Simulation summary

When the (001) surface of α-CsReO4 (space group I41/amd) (14.7 Å film) is calculated with r²SCAN, the mean nearest-neighbor separation is 1.964 angstrom, the separation of the film's two opposite outermost atomic planes is 12.98 angstrom and the shortest nearest-neighbor distance is 1.738 angstrom. When a (11-20) slab of BaIrNiZn (space group R3m, #160) (4.3 Å thick) is calculated with r²SCAN, the mean nearest-neighbor separation is 2.520 angstrom, the separation of the film's two opposite outermost atomic planes is 2.611 angstrom and the shortest nearest-neighbor distance is 2.277 angstrom.